First-principles data

| compound | symmetry | theory | DOS at the Fermi level [per eV per atom] |
|---|---|---|---|
| Ba2PdCuSn4 | Amm2, no. 38 | r2SCAN | 0.42 |
| YPd3Al9 | R32, no. 155 | r2SCAN | 0.16 |
| Sr8Au2In | C2/m, no. 12 | r2SCAN | 0.71 |
| Sr2Ni3IrAs4 | P-4m2 | r2SCAN | 0.57 |
| Ca2AgGe3 | Fmmm | r2SCAN | 0.17 |
| Ti4Cr2Si5 | Ibam, no. 72 | r2SCAN | 0.51 |
| Sc2ZrRh5Ge2 | P4/mbm, no. 127 | r2SCAN | 0.35 |
| LaPd7Zn5 | Imm2, no. 44 | r2SCAN | 0.31 |
| Pd4Au5 | Immm | r2SCAN | 0.43 |
| Sc5O7 | C2/m | r2SCAN | 0.12 |
| La4SiPS2 | P2/m, no. 10 | r2SCAN+rVV10 | 0.27 |
| Ag11In9 | P2/m, no. 10 | r2SCAN | 0.26 |
| ZrPd2Pt5 | Fmmm, no. 69 | r2SCAN | 0.84 |
| Y2IrCu3Ge4 | P-4m2, no. 115 | r2SCAN | 0.35 |
| RuPt | P4/nmm, no. 129 | r2SCAN | 0.84 |
| Yb5Pt3 | P63/mcm, no. 193 | r2SCAN | 1.00 |
| La2Au3Zn4Ge | P-4m2, no. 115 | r2SCAN | 0.64 |
| PbIrBr6 | C2/m | r2SCAN+rVV10 | 0.51 |
| Ba3Pd2Ge4 | C2/m | r2SCAN | 0.41 |
| Sr2MgRh4As3 | P-4m2, no. 115 | r2SCAN | 0.59 |
| Y2MgIn | Fm-3m, no. 225 | r2SCAN | 0.65 |
| Pd3Se | Immm, no. 71 | r2SCAN | 0.73 |
| La6ZnAl3 | P21/m | r2SCAN | 0.79 |
| Ba5Zn4In | P4/mmm, no. 123 | r2SCAN | 0.68 |
| Mn3PdP2 | Pmc21, no. 26 | r2SCAN | 0.10 |
| MnPd6Au3 | Pbam, no. 55 | r2SCAN | 0.54 |
| SrAu4Si | Cmcm, no. 63 | r2SCAN | 0.31 |
| PbMgPuO6 | P-31c, no. 163 | r2SCAN | 0.22 |
| Ti5Si3O | P63/mcm, no. 193 | r2SCAN | 0.53 |
| Y3Zn3In2 | Cmcm, no. 63 | r2SCAN | 0.61 |
| CrRh4Zn3 | Pmmm, no. 47 | r2SCAN | 0.56 |
| ScZrRhCu | F-43m, no. 216 | r2SCAN | 0.70 |